{"compound": "Sn(IO3)4", "space_group": "P-1", "method": "r²SCAN+rVV10", "net magnetization [μ_B/atom]": 0.00}
{"compound": "PbMgLi2", "space_group": "F-43m", "method": "r2SCAN", "net magnetization [μ_B/atom]": 0.00}